Calculated properties

Si(111)(2×2) + 2.6 F/nm², adsorbed on the bare adatom–rest-atom surface, surface unit cell of 1.53 nm² by r2SCAN+rVV10 (remark: a rebuilt layer, which a real surface needn't reach; this method missed its lab check on level shifts) => valence band edge of the top half of the slab, referenced to the vacuum level -5.16 eV, lowest empty level of the top half of the slab, measured from vacuum -4.55 eV